With LAK on r2SCAN geometries, we obtain for a Zn atom (bonded to 4 O at 1.90 to 2.04 Å) in amorphous InGaZnO₄ generated with a cooling rate of 270 K/ps (pristine structure from quench run 6) (remark: such values missed their lab check; a learned potential made the glass) a quadrupole coupling C_Q of ⁶⁷Zn of 18.8 MHz.